compound & symmetry & case & functional & result & experimental value \\
\hline
Cs4FeRuO6 & P2/c, No. 13 & - & DFT-HSE06 & phonon mean free path at 50% cumulative lattice thermal conductivity at 300 K (BTE, HSE06) 1.0 nm; fraction of the scattering of heat-carrying phonons arising from four-phonon (4ph) processes in an HSE06 Boltzmann transport calculation at 300 K 30.1 % & - \\
Au2SbAsTe2 & Cc, No. 9 & - & DFT-HSE06 & computed minimum vertical gap between the valence and conduction bands 0.78 eV & - \\
Mg4W3Mo3O16 & P3m1, No. 156 & temperature: 300 & Boltzmann equation in the hybrid HSE06 & HSE06 lattice thermal conductivity κ_lat at 300 K, averaged over x, y and z 16.3 W/m·K; phonon thermal conductivity κph in the direction where it is lowest, from the Boltzmann equation with HSE06 at 300 K 8.20 W/m·K; highest-to-lowest directional ratio of lattice thermal conductivity κl at 300 K obtained by solving the BTE with HSE06 2.48; mean ratio of phonon linewidth to phonon frequency at 300 K from the Boltzmann equation with HSE06 force constants 0.72 %; coherence (tunnelling) conductivity normalised to total κL at 300 K (HSE06 + BTE) 1.91 % & - \\
TiW2O & P4/nmm & - & r2SCAN+rVV10 & magnetic moment 0.00 μB/atom & - \\
wurtzite BAs & - & temperature: 300 & DFT-r2SCAN & largest principal value of the r2SCAN BTE lattice thermal conductivity tensor at 300 K 1169.46 W/m·K; average LTC at 300 K excluding isotope scattering, from r2SCAN Boltzmann transport calculations 1240.25 W/m·K; proportion of heat-carrying phonon scattering due to four-phonon interactions in an r2SCAN BTE calculation at 300 K 24.5 %; MFP below which phonons contribute 50% of κ_lat at 300 K (r²SCAN, BTE) 1049.3 nm; lattice thermal conductivity along the a axis at 300 K from the Boltzmann transport equation with r2SCAN 1169.46 W/m·K; κ_lat,b (300 K, BTE, r2SCAN) 1169.46 W/m·K & BAs (zincblende, F-43m): thermal conductivity 1160 W/(m K) (single crystal, 298 K, natural boron, highest of many spots, time-domain thermoreflectance) \\
KTaO2F & P3121, No. 152 & - & DFT-r2SCAN & mass per unit volume 6.68 g/cc; energy relative to competing phases 148 meV per atom; cohesion energy 5.87 eV/atom; N(EF) 0.31 per eV per atom & - \\
Nb4Pb3Te & P4/nmm, No. 129 & - & r2SCAN+rVV10 & mean atomic volume 24.1 Å3/atom & - \\
LiAuAl2 & F-43m, No. 216 & - & DFT-r2SCAN & mass per unit volume 6.98 g/cc; cohesion energy 3.34 eV/atom; N(EF) 0.241 per eV per atom & - \\
Ni2Cu2H3(110) & Cmmm, No. 65 & spin polarisation off & DFT-r2SCAN & E_vac − EF 5.00 eV & - \\
BiZrNbO6 & Pna21, No. 33 & - & HSEsol, of the electrons alone, at long wavelengths & index of refraction 2.296; Δn 0.078 & - \\
LaCuZnAs2 & P3m1, No. 156 & - & DFT-r2SCAN & modulus of rigidity 21 GPa; tensile modulus 57 GPa & - \\
Ta2MoCN2 & Amm2, No. 38 & - & DFT-r2SCAN & ρph(300 K) along the best-conducting direction (r2SCAN) 23.22 micro-ohm cm; maximum-to-minimum directional resistivity ratio from the r²SCAN functional 1.65; electrical resistivity due to phonon scattering at 77 K, calculated with Ziman's formula and the r2SCAN functional 2.30 micro-ohm cm; temperature coefficient of resistivity (TCR) due to electron-phonon scattering at 300 K, calculated with r2SCAN 0.491 % per K; τ_Drude (300 K, r2SCAN) 46.4 fs; Drude plasma frequency calculated with r2SCAN 1.85 eV & - \\
Ba2HgS3 & Pnma, No. 62 & - & DFT-r2SCAN & E_form -1.73 eV/atom & - \\
TaW2B(110) & I41/amd, No. 141 & - & DFT-r2SCAN & E_vac − EF 4.76 eV & - \\
Rb2Te2 & P63/mmc, No. 194 & - & DFT-HSE06 & computed minimum vertical gap between the valence and conduction bands 1.59 eV; computed Eg (with SOC) 1.31 eV & - \\
TiMoRe2 & Fm-3m, No. 225 & - & DFT-PBEsol & magnetic moment 0.00 μB/atom & - \\
Y2W3O12 & C2/c, No. 15 & - & DFT-r2SCAN & mass per unit volume 6.68 g/cc; energy relative to competing phases -19 meV per atom; cohesion energy 6.76 eV/atom & Y2W3O12 (Pbcn): density 4.4 g/cm³ \\
Na2NbSe3(131) & C2/m, No. 12 & - & r2SCAN+rVV10 & surface energy 0.45 J/m² & - \\
Sc6SeS4 & C2/m, No. 12 & - & r2SCAN, from the optical spectrum & plasma frequency ωp of the free electrons 2.43 eV & - \\
Al7O3N5 & R3m, No. 160 & - & DFT-r2SCAN & mass per unit volume 3.41 g/cc; energy relative to competing phases 84 meV per atom; cohesion energy 5.95 eV/atom & Al7O3N5 (21R, R-3m): density 3.316 g/cm³ (calculated from lattice parameters) \\
ThV4O12(101) & Pbcn, No. 60 & - & DFT-r2SCAN & IP 8.48 eV & - \\
CrAs & P63/mmc, No. 194 & - & DFT-r2SCAN & mass per unit volume 6.31 g/cc; cohesion energy 3.58 eV/atom; N(EF) 0.325 per eV per atom & CrAs (B31 (MnP type), Pnma): density 6.81 g/cm³ \\
CdGa2GeSb4 & I-4, No. 82 & - & r2SCAN+rVV10 & mass per unit volume 5.65 g/cc; energy relative to competing phases 49 meV per atom; cohesion energy 2.90 eV/atom; N(EF) 0.03 per eV per atom & - \\
HfV2O7 & Pa-3, No. 205 & element: V & a learned potential, harmonic, on a structure that the potential relaxed and DFT didn't & MLIP-predicted lowest ω_opt(Γ) (< 0 if imaginary) 42 cm⁻¹; highest Γ-point phonon frequency without LO-TO splitting (machine-learning potential) 1065 cm⁻¹; phonon ω_min over cell-doubling q (ML potential, < 0 if imaginary) -23 cm⁻¹; largest imaginary phonon frequency from a machine-learning potential (given as negative, 0 if none) -23 cm⁻¹; maximum phonon frequency (machine-learning potential) 1066 cm⁻¹ & - \\
WRe8C & R3m & - & DFT-r2SCAN & modulus of rigidity 156 GPa; tensile modulus 411 GPa & - \\
AcNiGe3 & I4mm, No. 107 & - & DFT-PBEsol & B0 98 GPa & - \\
TlLaO3 & Pnma, No. 62 & - & G0W0@r2SCAN (with r2SCAN's spin-orbit coupling added) & computed direct bandgap Eg,dir (G0W0 with SOC) 2.04 eV; computed G0W0+SOC direct–fundamental gap difference 0.00 eV & - \\
Gd2WO6 & P212121, No. 19 & - & Boltzmann equation in the hybrid HSE06 & coherence (tunnelling) conductivity normalised to total κL at 300 K (HSE06 + BTE) 13.15 %; mode-averaged phonon linewidth normalized by frequency at 300 K with the HSE06 hybrid functional 2.5 % & - \\
CoSc(BO3)2(10-14) & R-3, No. 148 & spin polarisation off & DFT-r2SCAN & IP 6.52 eV & - \\
YMg4Zr3 & Im-3m & (310) surface & DFT-r2SCAN & surface energy 1.27 J/m² & - \\
B6TeO12 & R-3 & - & DFT-r2SCAN & Raman efficiency of the most intense line above 50 cm⁻¹ 91.2 10⁻⁹ per cm and steradian; Raman efficiency summed over all non-longitudinal modes above 50 cm⁻¹ 379.7 10⁻⁹ per cm and steradian; fraction of the total integrated Raman intensity in the strongest peak 24 %; highest Γ-point phonon frequency without LO–TO splitting 1434 cm⁻¹ & - \\
CdZnSb2 & Pca21 & temperature: 600, bands: hse06, carriers: electrons, doping: 19 & r2SCAN's bands fitted to HSE06's (with spin-orbit coupling) & electronic band gap used (HSE06 hybrid functional, spin-orbit effects included) 0.57 eV & - \\